Calculated properties

Crystal & Symmetry & System & Functional & Remark & Result & observed \\
\hline
Mg3Pt6Co2Ni & C2/m & - & PBEsol+DMFT & - & largest paramagnetic-state d-shell local moment at long times 1.566 μB; max. d-shell μ_inst 1.877 μB; quasiparticle mass enhancement factor m*/mb 3.401 & - \\
ScZrP2 & P4/mmm & - & SevenNet-0 (machine-learned potential) & - & second-order elastic constant C44 31.83 GPa; Poisson's ratio (Hill) 0.315; vL (polycrystal) 6.575 km s⁻¹; transverse elastic wave velocity in the polycrystal 3.415 km s⁻¹; Debye characteristic temperature from elastic data 429.2 K & - \\
Na2HfI6 & R-3 & - & r²SCAN+D3(BJ) & - & a-axis lattice constant 7.610 Å; c lattice constant 20.31 Å; crystallographic density Dx 4.822 g/cm³; average nearest-neighbor distance 2.924 Å & - \\
BaCdPt2O6 & Amm2 & - & MACE-MPA-0 (machine-learned potential) & - & volume 13.1 Å³/atom & - \\
sodium hydrogen selenide & Amm2 & - & HSE06 & doubtful: it includes the strain energy of another functional's geometry & ΔHf -0.62 eV per atom & NaHSe (phase not stated): formation enthalpy -27.8 kcal/mol (298 K) \\
Ga2AlInAs3Sb & Cm & +2% isotropic strain within the (100) plane & HSEsol+SOC & - & volume 25.7 Å³/atom & - \\
CaZn2GaSi & I4mm & - & LDA & - & volume 17.0 Å³/atom & - \\
Mg2BeSTe2 & Imm2 & - & PBEsol & - & ε(0) 10.5 & - \\